Calculations on CuInOTe (space group P4/nmm, No. 129) with SevenNet-l3i5 (machine-learned potential) yield a stiffness matrix element C11 of 72.52 GPa, a stiffness matrix element C12 of 37.53 GPa, a stiffness matrix element C13 of 24.03 GPa, a stiffness matrix element C33 of 87.10 GPa and a stiffness matrix element C44 of -20.42 GPa.